Simulation summary

Within r²SCAN+rVV10, the (100) surface of defect chalcopyrite CdAl2Te4 (space group I-4) (remark: about 0.4 eV less on a face of like energy) is found to have an E_vac − E_CBM (semilocal DFT) of 4.06 eV and an ionization potential (semilocal DFT) of 6.16 eV.

the SrLi2SiO4 (10-10) surface (space group P3121) was studied in r²SCAN+rVV10, where its E_vac − E_CBM (semilocal DFT) equals -0.59 eV and its ionization potential (semilocal DFT) equals 4.73 eV.

the defect chalcopyrite Ga2ZnTe4 (102) surface was studied in r²SCAN+rVV10, where its E_vac − E_CBM (semilocal DFT) equals 4.12 eV and its ionization potential (semilocal DFT) equals 5.36 eV.

Within DFT-r2SCAN, the ordered Sc0.5In0.5N (100) surface (space group Pmma) is found to have an E_vac − E_CBM (semilocal DFT) of 3.17 eV and an ionization potential (semilocal DFT) of 4.51 eV.

Within r²SCAN+rVV10, the (11-1) surface of Be2Ge2AsP3 (space group C2) (remark: about 0.3 eV less on a face of like energy) is found to have an E_vac − E_CBM (semilocal DFT) of 4.43 eV and an ionization potential (semilocal DFT) of 5.42 eV.

A (0001)-oriented surface of thallium bismuth telluride (TlBiTe2) (space group R-3m) was studied in r²SCAN+rVV10, where its E_vac − E_CBM (semilocal DFT) equals 3.46 eV and its ionization potential (semilocal DFT) equals 3.89 eV.

The (111) surface of BaSrZnWO6 (space group F-43m) was studied in r²SCAN+rVV10 (remark: from the mean of two faces 0.4 eV apart; about 1.5 eV more on a face of like energy; the crystal distorts in a learned potential), where its E_vac − E_CBM (semilocal DFT) equals 1.57 eV and its ionization potential (semilocal DFT) equals 4.90 eV.

The (101) surface of Cd3SiO5 (space group P4/nmm) was studied in r²SCAN+rVV10, where its E_vac − E_CBM (semilocal DFT) equals 4.80 eV and its ionization potential (semilocal DFT) equals 6.33 eV.